[HSE06-D3//r2SCAN+rVV10] SiMe4 adsorbed on a free monolayer of h-BN, adsorbed as the whole molecule, 0.74 per square nanometre (remark: not checked against measurements): adsorption energy (negative if bound) = -0.38 eV
[PBEsol on r2SCAN geometries] TiN (space group Fm-3m), Ta migration by the interstitial mechanism (remark: not checked against measurements; a lower path may be missing): migration barrier (in all three dimensions) = 2.66 eV, solution energy at the highest saddle (against bulk Ta) = 12.71 eV